Calculated properties

ordered Mg<sub>0.8</sub>Hg<sub>0.2</sub>Te (#160) / r2SCAN+D3(BJ)-ATM / harmonic average of the effective mass of holes over crystal directions: 0.274 m0
ZrSn<sub>2</sub>Ga (#139) / HSEsol / average volume per atom: 20.8 Å³/atom
Ti<sub>2</sub>VPd<sub>3</sub>Ge<sub>3</sub> (#38) / PET-OMAD-S (machine-learned potential) (remark: not the ground state; without LO-TO splitting) / ω<sub>max</sub>(Γ): 270 cm^-1
ScVB<sub>4</sub> (#71) / r2SCAN meta-GGA / dimensionless electron–phonon coupling λ<sub>el</sub>-ph: 0.125 / mean free path l<sub>e</sub> of conduction electrons at room temperature: 21.98 nm
wurtzite magnesium selenide (#186), (0001) biaxial strain, ε = -1% / PET-MAD-S 1.6 (machine-learned potential) / average volume per atom: 26.1 Å³/atom
Ir<sub>3</sub>Co (#221), in the unit cell of Ir<sub>3</sub>Rh / PET-OMat-S (machine-learned potential) (remark: without LO-TO splitting) / ω<sub>max</sub>(Γ): 148 cm^-1
LaHfSbO6 (P312) / DFT (PBEsol) / zero-frequency electronic refractive index (directional average): 2.046 / Δn (n<sub>e</sub> − n<sub>o</sub>): -0.142
BaPbSSe (#160) / DFT-LDA / average volume per atom: 29.4 Å³/atom